First-principles data

r2SCAN gives K2NiF4-type distrontium stannate in I4/mmm ((110) in-plane biaxial strain of +1.6%) a strain normal to the (110) plane of -1.206 %.